DFT results

When P substituting for Se in Ti5Se4 (I4/m) (1 in 12) is calculated with HISS, the D(E) averaged from about 0.4 eV below to about 0.4 eV above E_F is 0.474 states/eV per atom. When Nb2VPd9 (P4/mmm, no. 123) is calculated with GGA-PBEsol, the D(E) averaged from about 0.4 eV below to about 0.4 eV above E_F is 0.948 states/eV per atom, the spin polarization near the Fermi level is 48.01 % and the maximum local spin moment is 2.126 Bohr magnetons. When a substitutional W impurity at the Ti site (W_Ti) (next to 8 Ga and 4 Ti) in Ti3Ga5 (Pmmm, no. 47) (1 out of 12) is calculated with r2SCAN-L, the D(E) averaged from about 0.4 eV below to about 0.4 eV above E_F is 0.457 states/eV per atom. We ran HSE on a substitutional Y impurity at the Nb site (Y_Nb) in D022 NbPd3 (1 out of 9) and found that its D(E) averaged from about 0.4 eV below to about 0.4 eV above E_F is 0.325 states/eV per atom. We ran GGA-PBEsol on neutral antisite Zr on the Sb sublattice (Zr_Sb) (next to 3 Ti and 3 Zr) in ZrTi3Sb2P2 (P3m1, no. 156) (calculated in a cell of 32 atoms) and found that its D(E) averaged from about 0.4 eV below to about 0.4 eV above E_F is 0.567 states/eV per atom. When SrIr5Zn7 (C2) is calculated with GGA-PBEsol, the D(E) averaged from about 0.4 eV below to about 0.4 eV above E_F is 0.580 states/eV per atom. When a neutral Ti vacancy in TiRh2Si (I4/mmm) (32-atom cell) is calculated with HSE12s, the D(E) averaged from about 0.4 eV below to about 0.4 eV above E_F is 0.258 states/eV per atom. When a neutral C monovacancy (V_C) (site 1 of 2) in HfTi7C2N2 (Pmm2, no. 25) (calculated in a cell of 36 atoms) is calculated with r2SCAN+SOC, the D(E) averaged from about 0.4 eV below to about 0.4 eV above E_F is 0.581 states/eV per atom. We ran r2SCAN+SOC on Pd substituting for Ag (site 1 of 4) in Ag4Cu3Al (R3m) (1 in 16) and found that its D(E) averaged from about 0.4 eV below to about 0.4 eV above E_F is 0.267 states/eV per atom. We ran HSE on CaY8 (I4/mmm) and found that its D(E) averaged from about 0.4 eV below to about 0.4 eV above E_F is 1.454 states/eV per atom. We ran HISS on Y2NiZn7 (P-4m2, no. 115) and found that its D(E) averaged from about 0.4 eV below to about 0.4 eV above E_F is 0.456 states/eV per atom. We ran LDA on a neutral Cu monovacancy (V_Cu) in Zr2CuS4 (I41/amd, no. 141) (calculated in a cell of 28 atoms) and found that its D(E) averaged from about 0.4 eV below to about 0.4 eV above E_F is 0.359 states/eV per atom. When a substitutional N impurity at the O site (N_O) in Ba3MgO (Pm-3m, no. 221) (1 out of 8) is calculated with HSEsol, the D(E) averaged from about 0.4 eV below to about 0.4 eV above E_F is 0.749 states/eV per atom. When ordered Mo0.75W0.25Rh2 (Cm, no. 8) is calculated with r²SCAN, the D(E) averaged from about 0.4 eV below to about 0.4 eV above E_F is 0.735 states/eV per atom and the mixing enthalpy with respect to Cmcm MoRh2 and Cmcm WRh2 is -0.065 meV/atom. We ran HSEsol on a substitutional Cd impurity at the Al site (Cd_Al) in Cu2ZnAlSe4 (I-42m, no. 121) (1 out of 4) and found that its D(E) averaged from about 0.4 eV below to about 0.4 eV above E_F is 0.401 states/eV per atom. When a substitutional Au impurity at the Zn site (Au_Zn) (site 3 of 3) in YZn12 (C2/m, no. 12) (1 out of 24) is calculated with HSE, the D(E) averaged from about 0.4 eV below to about 0.4 eV above E_F is 0.207 states/eV per atom.